bare m-HfO₂(001) surface, surface Hf atom (bonded to 5 O, and to F of the adsorbate; 0.9 Å below the adsorbate-free surface's top heavy atom) beside intact adsorbed CHF3, coverage 0.95 per nm²
functional: r2SCAN+rVV10
remark: the surface is metastable, as it has a lower form; a bond of the surface opens
shortest bond length Hf-O: 1.96 Å
longest bond length Hf-O: 2.12 Å
bond length Hf-F (to the adsorbate): 2.60 Å